Computed values

Formula, Symmetry, System, Theory, Result, measured
ThSi2-type YSi2, "I41/amd, No. 141", +1% biaxial strain in the (001) plane, SCAN, calculated bandgap energy 0.00 eV, "unstrained YSi2 (phase not stated): band gap = 0 eV (metallic, no gap)"
triclinic Zn4CdBeS2TeSe3, "P1, No. 1", -, MACE-MPA-0+D3(BJ) (machine-learned potential), shear modulus (VRH average) 25.12 GPa; VRH-averaged elastic modulus E 66.53 GPa; ω_max(Γ) of the simulation cell 476.9 cm^-1; formation energy referenced to the C2 phases of Be2Zn4S2TeSe3 and Cd2Zn4S2TeSe3 -6.447 meV atom⁻¹; Poisson's ratio (Voigt–Reuss–Hill average) 0.324; longitudinal sound velocity v_l (polycrystalline) 4.376 km/s, -